Calculated properties

When Ti2SiGe (space group Pmmm) is calculated with DFT (LDA), the DOS within ~0.2 eV of E_F is 0.561 states/eV per atom.

When Ge1 O8 Si2 Zr1 (space group C2/m) (at 4 gigapascals) is calculated with DFT-r2SCAN, the cell volume per atom is 9.3 Å³ per atom.

We ran PET-OMat-S (machine-learned potential) on Ir6 Re1 V1 (space group P6̄m2) and found that its elastic modulus C44 is 170.5 GPa.

When Hf2 O8 Ti1 Zr1 (space group C2/m) (biaxially strained by -1.5% in the (001) plane) is calculated with DFT-PBE, the cell length a is 9.456 Å, the lattice parameter b is 6.260 Å, the lattice constant c is 4.913 Å, the crystallographic density D_x is 7.126 g/cm3, the avg. NN distance r_NN is 2.019 Å and the shortest bond length from Hf to its first coordination sphere is 2.055 Å.

When Ag2MnVF7 (space group Imma) is calculated with PBE+U, the net magnetization is 0.64 μB per atom.

When InAl3O6 (space group Cm) (-0.75% biaxial strain in the (100) plane) is calculated with DFT-PBEsol, the directionally averaged hole effective mass (harmonic mean) is 2.946 m0, the E(ε) − E(0) is 1.145 meV/atom and the average in-plane normal stress (+ tensile, − compressive) is -2.142 GPa.

We ran DFT-PBE on O2 Pt1 S2 Sr2 (space group Imm2) (at 6 gigapascals) and found that its cell length a is 4.028 Å, its lattice parameter b is 4.511 Å, its lattice constant c is 13.89 Å, its crystallographic density D_x is 6.139 g/cm3, its avg. NN distance r_NN is 2.249 Å and its shortest bond length from O to its first coordination sphere is 2.025 Å.

When Si4 Ta1 V1 (space group P2) (+3% biaxial strain in (001), no Poisson relaxation) is calculated with DFT (LDA), the avg. NN distance r_NN is 2.551 Å, the shortest bond length from Si to its first coordination sphere is 2.504 Å and the largest Si–ligand distance in the first coordination shell is 3.249 Å.